Computed values

yttrium indium lead oxide (YInPb<sub>2</sub>O<sub>7</sub>) (space group Imma) was studied in GGA-PBEsol, where its bulk modulus equals 149 GPa. Within r2SCAN meta-GGA, Fe4Ir2GaSi (space group P-4m2) is found to have a bulk modulus of 208 GPa.